DFT results

W on In's site with added H near the interface of amorphous Al2O3 on bixbyite In2O3(001) (6.6 Å into the bixbyite In2O3 from interface 1) was studied in HSE06 (remark: one site in one model; the passivant doesn't stay bonded at the defect), where its net spin moment, q = +4 equals 0.00 Bohr magnetons.
Within r²SCAN, a free-standing 0.71 nm thick (100) film of CoSi2 (Fm-3m) (5 atomic layers, both faces Si-terminated, with 7.1 H atoms/nm² adsorbed in an ordered layer on the top face) (remark: this method missed its lab check on elements' work functions) is found to have a work function Φ averaged over both faces of 4.78 eV.
N on O's site in amorphous In-Ga oxide (In:Ga = 3:1) (at an O site originally bonded to Ga at 1.95 Å, In at 2.14 Å, In at 2.26 Å, In at 2.45 Å, Fermi level at the conduction band minimum, against ½N2 and ½O2) was studied in r²SCAN (remark: a learned potential made the glass; not checked against measurements, and a related check on crystals missed; a single hole may be bound too weakly; one site in one model), where its energy required to form the defect in charge state 0 equals 4.98 eV.
Within r2SCAN+rVV10//PBE0-D3(BJ), the gas-phase reaction SiH3N(CH3)2 → SiH3NCH3 + CH3 (remark: not checked against measurements) is found to have a ΔH_298K of reaction of 319.2 kJ mol⁻¹.
Within rev-vdW-DF2, the reaction Ti(N(CH3)2)4(g) + 3 Al(C2H5)3(g) → Al3Ti(s) + 4 CH3NCH2(g) + 9 C2H4(g) + 13/2 H2(g) (remark: this method missed its lab check, putting depositions too far uphill) is found to have an electronic energy change of the reaction, ΔE of 12.98 eV, a Gibbs free energy change at 200 °C for gaseous reactants and products each at 1 bar of 1.36 eV, a Gibbs free energy change at 300 °C for gaseous reactants and products each at 1 bar of -0.65 eV and a Gibbs free energy change at 400 °C for gaseous reactants and products each at 1 bar of -2.67 eV.
Within LAK + Boltzmann transport with a constant relaxation time, Lu5NiPb3 (P63/mcm) (r2SCAN structure) (remark: the same calculation in r2SCAN missed its lab check on Hall coefficients for a constant mean free path) is found to have a low-field ordinary Hall constant at 295 K for a field applied along the a direction (positive if hole-like) of -3.81 ×10⁻¹⁰ m³/C, an ordinary Hall resistivity per unit field ρH/B at 295 K for weak B along c (negative for electron-like conduction) of -4.74 ×10⁻¹⁰ m³/C and an orientationally averaged weak-field ordinary Hall coefficient at 295 K of -4.12 ×10⁻¹⁰ m³/C.
A missing Al atom in corundum (Al2O3) (charge-state-specific ground-state geometry) was studied in HSE06 (remark: not checked against measurements), where its V_rel (q = -1, EF = VBM) equals 4.8 Å3 and its relaxation volume in charge state -1 with the Fermi level at the conduction band minimum equals -3.4 Å3.
the third intermediate in the aqueous cleavage of the Si-N bond of Si(NHSiH3)2F-NHSiH3 (a cluster model of silicon nitride) by water (helped by ethylenediamine) (3 further explicit waters, etchant at 1 mol/L, associative path; at this point: adduct) was studied in ωB97M-V/SMD//B3LYP-D4, where its Si(central)–N(leaving) Wiberg index equals 0.40, its IAO partial charge of the central Si equals 1.77 e, its IAO charge on the leaving N equals -0.94 e and its bond order (Wiberg) of the new Si–O linkage equals 0.69.
Within r2SCAN-D4//ωB97X-D3(BJ), the gas-phase dissociative ionization e⁻ + SnCl4(py) → SnCl4 + pyridine⁺ + 2 e⁻ (py: pyridine) (remark: not checked against measurements) is found to have a thermodynamic energy threshold E_thr at 0 K of 9.52 eV.
A Zn atom (bonded to 4 O at 1.91 to 2.10 Å) in amorphous oxide with a metal composition of In:Ga:Zn = 5:1:3 (quenched structure 3, no defects) was studied in r2SCAN with semicore states (remark: such values missed their lab check; a learned potential made the glass), where its nuclear quadrupole coupling constant C_Q of ⁶⁷Zn equals 36.7 MHz.
Within HSE06-D3(BJ)//r2SCAN+rVV10, the reaction Si2H6(g) + H* → SiH3* + SiH4(g) (exchange with a surface group; the molecule's Si atom gives one of its own H atoms to the leaving group, and takes the surface's) at a surface Si atom at a step's edge on H-terminated Si(001)-(2×1) with nonrebonded SB steps (surface supercell of 4.73 nm²) (remark: not checked against measurements) is found to have a barrier height referenced to the adsorbed state of 1.67 eV, an apparent barrier referenced to separated reactants of 1.24 eV, a reverse activation energy from the adsorbed products of 1.79 eV and an effective energy barrier including the desorption step (largest climb from any state to any later state) of 1.67 eV.
Within rev-vdW-DF2, F adatom on a bare Re(0001) slab (coverage of 0.95 nm⁻²) (remark: the same calculation in r2SCAN+rVV10 missed its lab check) is found to have an adsorption energy (negative if bound) of -4.46 eV and an E_ads (vs. ½ F2) of -3.28 eV.
Vacancy-assisted Li migration in tetragonal CuAl2 (I4/mcm, #140) (replacing aluminum, with an aluminum-site vacancy as its partner) was studied in r²SCAN, where its QTAIM charge of Li in the ground-state configuration equals 0.87 e, its Li magnetic moment in the lowest-energy configuration equals 0.0 Bohr magnetons, its defect relaxation volume in the ground state equals -4.3 Å3, its minimum Li-Cu distance in the ground state equals 2.79 Å and its minimum Li-Al distance in the ground state equals 2.89 Å.
Within PBEsol on r2SCAN+rVV10 geometries, an m-HfO2 (-111) slab in vacuum (P21/c, 3 cation layers) (each face losing 4 O per 44 Å² and gaining 2 F for every O lost) (remark: not checked against measurements) is found to have a γ_surf (mean of both faces, relative to the crystal and free HF and H2O at 0 K) of -0.92 J/m2, an energy with respect to the bulk monoclinic (P21/c) phase and isolated HF and H2O molecules at 0 K of -418.3 meV per cation, an energy of the exchange reaction between the bare film and HF, evolving H2O, per O replaced by 2 F (negative if exothermic) of -1.430 eV and a size of the vacuum-level shift from one face to the other of 0.00 eV.
Within r2SCAN+rVV10 with PBEsol's Born charges and ε∞, a (001)-oriented anatase TiO2/ZrO2 superlattice (1 and 1 cation planes in turn, stress-free, space group C2, the ideal anatase cell's axes a ≤ b, single domain at 0 K and fixed strain) (remark: this method missed its lab check; the cell is polar, so this may be a frozen ferroelectric's response) is found to have an effective dielectric permittivity across the layers for a field swing of ±1 MV/cm of 25.8, an electric-field-induced polarisation along the stacking direction at 1 MV/cm of 2.19 μC/cm² and a volumetric energy density on charging to 1 MV cm⁻¹ perpendicular to the layer planes of 1.09 J/cm³.
the reaction Al(CH3CH(CH2)CH3)(EtCp)* → Al(EtCp)* + CH3CH(CH2)CH3* on Al/Ir-terminated IrAl(110) was studied in harmonic transition-state theory on r2SCAN+rVV10//rev-vdW-DF2 (remark: the same calculation in rev-vdW-DF2 missed its lab check on barriers; a much lower path may exist), where its log10(kf/s⁻¹) at 200 °C equals -4.8, its log10(kf/s⁻¹) at 300 °C equals -1.5, its log10(kf/s⁻¹) at 400 °C equals 0.8 and its common logarithm of the rate constant of the back reaction in s⁻¹ per site, at 300 °C and unit coverages equals 0.0.
Within ωB97M-V//r2SCAN+rVV10, the reaction Hf* + 4 F* + 2 Si(CH3)3(OCH3)(g) → Hf vacancy + HfF2(OCH3)2(g) + 2 SiF(CH3)3(g) at a top Hf atom (originally bonded to already come out onto the surface, 6.3 Å from its site, and has 6 F) on fluorinated monoclinic HfO2(-111), with 18.3 F per nm² (in a rebuilt form of the surface, 1.31 nm² cell) (remark: r2SCAN+rVV10 missed its lab check on which materials etch; the surface has many rebuilt forms, and lower ones may exist; the surface is metastable, as it has a lower form) is found to have an overall reaction energy per atom removed of 2.67 eV.
SiH4* dissociation to SiH3* + H* on Si/Ru(0001) with 11.8 Si atoms/nm² (A = 1.02 nm²) was studied in harmonic transition-state theory on r2SCAN+rVV10//rev-vdW-DF2 (remark: the same calculation in rev-vdW-DF2 missed its lab check on clean surfaces' barriers; the layer has a lower arrangement that the search missed), where its log10 of the reaction probability per incident gas molecule at 300 °C equals -1.2.
Within rev-vdW-DF2, H* on Pt(111) (2.1 hydrogen atoms per square nanometre, energetically most favourable site) is found to have a frequency ν of the softest of the three localized H modes with the host held fixed of 364 cm-1, a middle of the three vibrational frequencies of H (host atoms fixed) of 375 cm-1 and a wavenumber ν̃ of the highest of three localised hydrogen vibrations in a static lattice of 2211 cm-1.
La3Tl5 (Cmcm) (r2SCAN structure, axes b < a < c) was studied in r2SCAN + Boltzmann transport with a constant relaxation time (remark: this method missed its lab check on Hall coefficients for a constant mean free path), where its low-field ordinary Hall constant at 295 K for a field applied along the a direction (positive if hole-like) equals -3.03 ×10⁻¹⁰ m³/C, its normal Hall coefficient at 295 K (low field along b, negative for n-type conduction) equals -4.87 ×10⁻¹⁰ m³/C, its ordinary Hall resistivity per unit field ρH/B at 295 K for weak B along c (negative for electron-like conduction) equals -7.78 ×10⁻¹⁰ m³/C and its orientationally averaged weak-field ordinary Hall coefficient at 295 K equals -5.23 ×10⁻¹⁰ m³/C.
Within r2SCAN + T-matrix and Boltzmann transport, an As-for-C substitution in zinc-blende SiC ([defect] = 1×10²⁰ cm⁻³, q = +1, ignoring scattering from mobile carriers) (remark: this method missed its lab check on dopants that give free carriers; the defect's scattering is probably a little low) is found to have a mode-averaged phonon-defect scattering rate at 2 THz with only the interatomic force constants (IFCs) perturbed of 0.035 ns⁻¹, a mode-averaged phonon-defect scattering rate at 3 THz with only the interatomic force constants (IFCs) perturbed of 0.20 ns⁻¹, a mode-averaged phonon-defect scattering rate at 4 THz with only the interatomic force constants (IFCs) perturbed of 0.82 ns⁻¹, a mode-averaged phonon-defect scattering rate at 6 THz with only the interatomic force constants (IFCs) perturbed of 6.9 ns⁻¹, a mode-averaged phonon-defect scattering rate at 8 THz with only the interatomic force constants (IFCs) perturbed of 69 ns⁻¹ and a mode-averaged phonon-defect scattering rate at 12 THz with only the interatomic force constants (IFCs) perturbed of 59 ns⁻¹.
the reaction HCN* → CH* + N* on Si-terminated NbSi2(10-12) was studied in optB88-vdW//rev-vdW-DF2 (remark: not checked against measurements; the surface itself rearranges), where its ΔrE for separately adsorbed species equals -0.79 eV.
Te_S defect in a free-standing 1T-ZrS2 monolayer was studied in HSE06 (remark: such sites, shapes and spins missed their lab check), where its N_↑ − N_↓ (q = 0) equals 0.0 Bohr magnetons, its dNN(Te–Zr), q = 0 equals 2.91 Å and its q_Bader(Te), charge state 0 equals -0.85 e.
An O atom (bonded to C, and to 2 Al and Ru of the surface) of intact adsorbed acetone on RuAl(110) (clean surface) (surface coverage 1.00 nm⁻²) was studied in PBEsol ΔSCF on r2SCAN+rVV10 geometries (remark: its lab check passed, but had no case like this), where its BE(O 1s) relative to the Fermi edge with single-line experimental calibration equals 531.94 eV.
Within RPBE//rev-vdW-DF2, the reaction Al(C2H5)2(EtCp)* → Al(C2H5)(EtCp)* + C2H5* on Al/Co-terminated CoAl(110) is found to have an activation energy from the adsorbed reactant of 0.04 eV and an ETS − E(gas-phase reactant) of -0.53 eV.
The reaction MoCl5 → MoCl4* + Cl* at a full inhibitor layer of hexafluoroacetylacetone (enol) (bound by Hhfac → C5HO2F6* + ½ H2; 2.6 per nm²) on bare molybdenum(110) (in-plane cell area 1.54 nm², pressure of the gas 10 Pa) was studied in transition-state theory on rev-vdW-DF2//r2SCAN+rVV10 (remark: not checked against measurements; from a constrained structure, not a true saddle; its electronic state is in doubt; the top may be a constrained point on the way into the layer; with estimated vibrations), where its log10 kr (reverse reaction, kr in s⁻¹) at 400 °C equals 3.3.
an unsupported ultrathin film of rutile-phase TiO2 (P42/mnm) consisting of 10 cation planes parallel to (001) (2×2 supercell, 4 H2O adsorbed on each surface per 84 Å² cell) was studied in r2SCAN on r2SCAN+rVV10 geometries (remark: not checked against measurements; sensitive to the arrangement of H), where its size of the vacuum-level shift from one face to the other equals 0.01 eV.
H_i in a-In-Ga-Zn-O (In:Ga:Zn = 1:3:6) (charge state -1, present as –OH, cation shell of O: Zn (2.02 Å), Ga (2.10 Å), Zn (2.28 Å), second O neighbor of H at 2.54 Å) was studied in r²SCAN (remark: a learned potential made the glass; this method's wavenumbers just missed their lab check), where its harmonic vibrational frequency of the O-H stretch equals 3710 cm-1, its d_O-H equals 0.967 Å and its QTAIM charge of H equals 0.54 e.
Within HSE06-D3(BJ)//r2SCAN+rVV10, PCl3 adsorbed on dried a-SiO2 substrate with strained Si exposed at the surface and free OH at 1.4 groups/nm² (supercell area of 1.45 nm²) (remark: not checked against measurements; one patch of a glass that a learned potential made; the slab has a lower form) is found to have an adsorption energy for molecular (undissociated) adsorption, negative if favorable of -0.73 eV.
Within spin-polarized r2SCAN+rVV10 on geometries relaxed without spin, a short-circuited VN(001)/KNbO3(001)/VN(001) heterostructure with KNbO3 in the tetragonal P4mm phase (17 cation planes thick, ending in KO, rock-salt VN strained to fit the film, abrupt single-domain model, polarity named as it started) (remark: the same calculation in HSE06 missed its lab check; the film lost most of its polarization as it relaxed; carriers spilled into the film in r2SCAN+rVV10, so barriers and fields reflect a pinned band edge, not the interface; rough, as the potential in the film isn't linear) is found to have an n-type SBH (polarization away from the interface) of -0.52 eV, an electron SBH at the interface on the head side of the polarization vector of -0.53 eV, a hole barrier height for polarization directed away from the interface of 2.45 eV and a hole barrier height for polarization directed toward the interface of 2.47 eV.
gaseous CH2NHMe (name: methylaminomethyl radical) was studied in binary-encounter-Bethe (BEB) theory on Hartree-Fock orbitals with an ωB97M-V threshold, where its total electron ionization (EI) cross-section maximum equals 8.03 Å².
A P-for-O substitution in hafnon (HfSiO4) was studied in r²SCAN, where its number of unpaired electrons in the +5 charge state equals 0.0, its number of unpaired electrons in the +3 charge state equals 0.0, its number of unpaired electrons in the +1 charge state equals 0.0, its number of unpaired electrons in the 0 charge state equals 1, its number of unpaired electrons in the -1 charge state equals 0.0 and its local magnetic moment on the P atom in charge state 0, within its PAW sphere equals 0.38 Bohr magnetons.